DFT results

DFT-r2SCAN gives MgNbO6Ru (P42nm, tetragonal) an electron eff. mass (ab plane) of 3.2 mₑ and a c-axis electron effective mass of 7.3 mₑ.

r²SCAN+rVV10 gives Br8K3Li3Mg (R-3m, rhombohedral) an electron eff. mass (ab plane) of 0.40 mₑ and a c-axis electron effective mass of 0.36 mₑ.

r²SCAN+rVV10 gives K2Li2SnTe4 (Fmm2, orthorhombic) a b-axis electron effective mass of 0.45 mₑ, an electron effective mass along [100] of 0.46 mₑ and a c-axis electron effective mass of 0.62 mₑ.

r²SCAN+rVV10 predicts that ClLaPt (R-3m, rhombohedral) has an electron eff. mass (ab plane) of 2.7 mₑ and a c-axis electron effective mass of 42 mₑ.